{"compound": "lanthanum hexaboride (LaB₆)", "space_group": "Pm3̄m", "method": "DFT-r2SCAN", "percentage of the positive CTE contribution offset by negative-Grüneisen modes at room temperature (r2SCAN) [%]": 0.00, "direction-averaged CLTE at room temperature (full QHA with r2SCAN) [ppm/K]": 5.3, "r2SCAN thermal pressure coefficient between 300 and 1000 K [MPa/K]": 3.81, "observed": "linear thermal expansion coefficient = 6.4 10⁻⁶/K (cubic, ceramic)"}
{"compound": "Ti₄LaSe₈", "space_group": "R3̄m", "method": "DFT-r2SCAN", "percentage of the positive CTE contribution offset by negative-Grüneisen modes at room temperature (r2SCAN) [%]": 0.00, "direction-averaged CLTE at room temperature (full QHA with r2SCAN) [ppm/K]": 17.1}
{"compound": "calcium magnesium orthosilicate olivine", "method": "DFT-r2SCAN", "percentage of the positive CTE contribution offset by negative-Grüneisen modes at room temperature (r2SCAN) [%]": 0.00, "direction-averaged CLTE at room temperature (full QHA with r2SCAN) [ppm/K]": 9.5, "absolute difference between the r2SCAN mean linear thermal expansion coefficient from 300 to 1000 K and 5 × 10⁻⁶/K [ppm/K]": 5.87, "observed": "linear thermal expansion coefficient = 10.8 10⁻⁶/K (monticellite)"}
{"compound": "Ni₂Hf₃Si₃", "space_group": "Cmcm", "method": "DFT-r2SCAN", "percentage of the positive CTE contribution offset by negative-Grüneisen modes at room temperature (r2SCAN) [%]": 0.00, "direction-averaged CLTE at room temperature (full QHA with r2SCAN) [ppm/K]": 8.2, "mean linear CTE mismatch with 21 × 10⁻⁶/K at room temperature (r2SCAN) [ppm/K]": 13.0}
{"compound": "Gd₂CI", "space_group": "P6₃/mmc", "method": "DFT-r2SCAN", "percentage of the positive CTE contribution offset by negative-Grüneisen modes at room temperature (r2SCAN) [%]": 0.00, "direction-averaged CLTE at room temperature (full QHA with r2SCAN) [ppm/K]": 14.5, "tensile modulus × squared mean CLTE (300 K, r2SCAN) [J/(m³ K²)]": 19.6}
{"compound": "Ti3Nb3Sn2", "space_group": "R32", "method": "DFT-r2SCAN", "percentage of the positive CTE contribution offset by negative-Grüneisen modes at room temperature (r2SCAN) [%]": 0.00, "direction-averaged CLTE at room temperature (full QHA with r2SCAN) [ppm/K]": 8.4, "tensile modulus × squared mean CLTE (300 K, r2SCAN) [J/(m³ K²)]": 6.54}
{"compound": "Co₆Ta₂B", "space_group": "Fm3̄m", "method": "DFT-r2SCAN", "percentage of the positive CTE contribution offset by negative-Grüneisen modes at room temperature (r2SCAN) [%]": 0.00, "direction-averaged CLTE at room temperature (full QHA with r2SCAN) [ppm/K]": 8.6, "high-temperature α_V·B_T (r2SCAN estimate) [MPa/K]": 6.31}
{"compound": "Al₅Co₆Mn", "space_group": "Cmmm", "method": "DFT-r2SCAN", "percentage of the positive CTE contribution offset by negative-Grüneisen modes at room temperature (r2SCAN) [%]": 0.00, "direction-averaged CLTE at room temperature (full QHA with r2SCAN) [ppm/K]": 10.4}
{"compound": "Nd₃PS₃", "space_group": "R3c", "method": "DFT-r2SCAN", "percentage of the positive CTE contribution offset by negative-Grüneisen modes at room temperature (r2SCAN) [%]": 0.00, "direction-averaged CLTE at room temperature (full QHA with r2SCAN) [ppm/K]": 14.7}
{"compound": "RhGdTe", "space_group": "F4̄3m", "method": "DFT-r2SCAN", "percentage of the positive CTE contribution offset by negative-Grüneisen modes at room temperature (r2SCAN) [%]": 0.00, "direction-averaged CLTE at room temperature (full QHA with r2SCAN) [ppm/K]": 12.5}
{"compound": "quaternary Heusler MnCoNiSn", "space_group": "F-43m", "method": "DFT-r2SCAN", "percentage of the positive CTE contribution offset by negative-Grüneisen modes at room temperature (r2SCAN) [%]": 0.00, "direction-averaged CLTE at room temperature (full QHA with r2SCAN) [ppm/K]": 11.6, "tensile modulus × squared mean CLTE (300 K, r2SCAN) [J/(m³ K²)]": 24.1}
{"compound": "BeBaSiO₄", "space_group": "Cm", "method": "DFT-r2SCAN", "percentage of the positive CTE contribution offset by negative-Grüneisen modes at room temperature (r2SCAN) [%]": 0.00, "direction-averaged CLTE at room temperature (full QHA with r2SCAN) [ppm/K]": 11.2, "absolute difference between the r2SCAN mean linear thermal expansion coefficient from 300 to 1000 K and 5 × 10⁻⁶/K [ppm/K]": 7.23}
{"compound": "β-Al2TiO5", "space_group": "Cmcm", "method": "DFT-r2SCAN", "percentage of the positive CTE contribution offset by negative-Grüneisen modes at room temperature (r2SCAN) [%]": 1, "direction-averaged CLTE at room temperature (full QHA with r2SCAN) [ppm/K]": 7.2, "r2SCAN thermal pressure coefficient between 300 and 1000 K [MPa/K]": 5.11, "observed": "linear thermal expansion coefficient = 1 10⁻⁶/K (303 to 873 K, technical ceramic, not fully dense)"}
{"compound": "Ni₆TbGe₄", "space_group": "P6̄m2", "method": "DFT-r2SCAN", "percentage of the positive CTE contribution offset by negative-Grüneisen modes at room temperature (r2SCAN) [%]": 0.00, "direction-averaged CLTE at room temperature (full QHA with r2SCAN) [ppm/K]": 12.5, "thermal mismatch stress per kelvin on silicon (r2SCAN thermal expansion) [MPa/K]": 2.21}
{"compound": "Ba3Hf2O7", "space_group": "I4/mmm", "method": "DFT-r2SCAN", "percentage of the positive CTE contribution offset by negative-Grüneisen modes at room temperature (r2SCAN) [%]": 1, "direction-averaged CLTE at room temperature (full QHA with r2SCAN) [ppm/K]": 8.5, "highest linear thermal expansivity over all directions at room temperature from r2SCAN [ppm/K]": 10.6, "r²SCAN coefficient of thermal expansion along the direction of lowest expansion at room temperature [ppm/K]": 6.7, "thermal expansion coefficient along the axis of lowest expansion at room temperature calculated with r2SCAN [ppm/K]": 6.7, "axial CTE anisotropy Δα (max − min) at room temperature, r2SCAN [ppm/K]": 3.89}
{"compound": "CrNb₄Si₃", "space_group": "I4/mcm", "method": "DFT-r2SCAN", "percentage of the positive CTE contribution offset by negative-Grüneisen modes at room temperature (r2SCAN) [%]": 0.00, "direction-averaged CLTE at room temperature (full QHA with r2SCAN) [ppm/K]": 7.1, "thermal mismatch stress per kelvin on silicon (r2SCAN thermal expansion) [MPa/K]": 1.61}
{"compound": "ZnMgTeSe", "space_group": "R3m", "method": "DFT-r2SCAN", "percentage of the positive CTE contribution offset by negative-Grüneisen modes at room temperature (r2SCAN) [%]": 23, "direction-averaged CLTE at room temperature (full QHA with r2SCAN) [ppm/K]": 7.6, "relaxation strength for thermoelastic damping (TED) at room temperature from r2SCAN [parts per thousand]": 4.91}
{"compound": "Nb₂TiC₃", "space_group": "C2/m", "method": "DFT-r2SCAN", "percentage of the positive CTE contribution offset by negative-Grüneisen modes at room temperature (r2SCAN) [%]": 0.00, "direction-averaged CLTE at room temperature (full QHA with r2SCAN) [ppm/K]": 6.5}
{"compound": "CuInTe2", "space_group": "I-42d", "method": "DFT-r2SCAN", "percentage of the positive CTE contribution offset by negative-Grüneisen modes at room temperature (r2SCAN) [%]": 13, "direction-averaged CLTE at room temperature (full QHA with r2SCAN) [ppm/K]": 10.6, "r2SCAN adiabatic barocaloric coefficient dT/dp at room temperature [K/GPa]": 6.74, "observed": "linear thermal expansion coefficient = 7.1 10⁻⁶/K"}
{"compound": "B2 CoFe", "space_group": "Pm3̄m", "method": "DFT-r2SCAN", "percentage of the positive CTE contribution offset by negative-Grüneisen modes at room temperature (r2SCAN) [%]": 0.00, "direction-averaged CLTE at room temperature (full QHA with r2SCAN) [ppm/K]": 8.3}
{"compound": "Pd₉MnLa₂", "space_group": "P4/mmm", "method": "DFT-r2SCAN", "percentage of the positive CTE contribution offset by negative-Grüneisen modes at room temperature (r2SCAN) [%]": 0.00, "direction-averaged CLTE at room temperature (full QHA with r2SCAN) [ppm/K]": 16.7}
{"compound": "fcc cobalt", "method": "DFT-r2SCAN", "percentage of the positive CTE contribution offset by negative-Grüneisen modes at room temperature (r2SCAN) [%]": 0.00, "direction-averaged CLTE at room temperature (full QHA with r2SCAN) [ppm/K]": 8.9, "observed": "linear thermal expansion coefficient = 12.3 10⁻⁶/K (β (fcc), polycrystal, 293 K, β-phase retained at room temperature)"}
{"compound": "Cu2AlS3", "space_group": "Cc", "method": "DFT-r2SCAN", "percentage of the positive CTE contribution offset by negative-Grüneisen modes at room temperature (r2SCAN) [%]": 6, "direction-averaged CLTE at room temperature (full QHA with r2SCAN) [ppm/K]": 8.2}
{"compound": "coesite (silica)", "space_group": "C2/c", "method": "DFT-r2SCAN", "percentage of the positive CTE contribution offset by negative-Grüneisen modes at room temperature (r2SCAN) [%]": 47, "direction-averaged CLTE at room temperature (full QHA with r2SCAN) [ppm/K]": 1.1, "tensile modulus × squared mean CLTE (300 K, r2SCAN) [J/(m³ K²)]": 0.196, "observed": "SiO2 (amorphous, silica glass): linear thermal expansion coefficient = 0.55 10⁻⁶/K"}